First-principles data

Q: What does r2SCAN give for Li₃ScNp₂Se₆ in C2/m, #12?
A: The computed energy gap is 0.49 eV.

Q: What does HSE06 give for Mn2Nb2O7 in C2/m?
A: The computed energy gap is 3.56 eV.

Q: What does r2SCAN give for Tl₂PtS₂ in Pbam, #55?
A: The computed energy gap is 0.12 eV.

Task: estimate the HSE06 result for LaTiTaO₆ in C2, #5.
Answer: computed energy gap 5.17 eV

Q: What does HSE06 give for RbBaCrF6 in Imma?
A: The computed energy gap is 4.67 eV.

Q: What does HSE06 give for Hg2O(NO3) in P21/c?
A: The computed energy gap is 2.56 eV.

Q: What does HSE06 give for C₁₁H₇N₅ in Cc, #9?
A: The computed energy gap is 3.71 eV.

Task: estimate the HSE06 result for K₂Be(SO₄)₂·2H₂O in P2₁/c, #14.
Answer: computed energy gap 7.23 eV

Task: estimate the HSE06 result for Sn₂SeBrCl in P2/c, #13.
Answer: computed energy gap 1.38 eV

Task: estimate the HSE06 result for KPtO3 in R-3.
Answer: computed energy gap 0.00 eV

Task: estimate the HSE06 result for Tutton salt Tl₂Mn(SeO₄)₂·6H₂O.
Answer: computed energy gap 4.37 eV

Task: estimate the HSE06 result for NaIn₂PaSe₄ in P2/m, #10.
Answer: computed energy gap 0.78 eV

Q: What does HSE06 give for Co2PdPt8 in C2/m?
A: The computed energy gap is 0.00 eV.

Task: estimate the HSE06 result for NaUI₆ in C2, #5.
Answer: computed energy gap 1.75 eV

Task: estimate the HSE06 result for CaZrO₃ in R3c, #161.
Answer: computed energy gap 6.07 eV

Task: estimate the r2SCAN+rVV10 result for C20H14MnO10 in P-1.
Answer: computed energy gap 0.78 eV

Experiment gives ZnF2 (P42/mnm) a band gap of 7.0 eV.
Q: What does GW (G₀W₀@r2SCAN) give for ZnF2 in Pbcn?
A: The computed energy gap is 8.11 eV.

Task: estimate the r2SCAN result for Fe4Pd2Pt3 in C2/m.
Answer: computed energy gap 0.00 eV

Q: What does HSE06 give for EuV2O2F8 in P-1?
A: The computed energy gap is 0.17 eV.

Task: estimate the r2SCAN result for HfNbCu2Si4 in P4mm.
Answer: computed energy gap 0.00 eV

Q: What does HSE06 give for Sr₃Co₂O₆ in C2/m, #12?
A: The computed energy gap is 2.49 eV.

Task: estimate the r2SCAN+rVV10 result for RbMgCd3Sb3 in Pmm2.
Answer: computed energy gap 0.26 eV

Task: estimate the HSE06 result for Sr6MgRu2O12 in C2/m.
Answer: computed energy gap 2.60 eV

Task: estimate the r2SCAN result for ordered Hf₀.₃Zr₀.₇ in Immm, #71.
Answer: computed energy gap 0.00 eV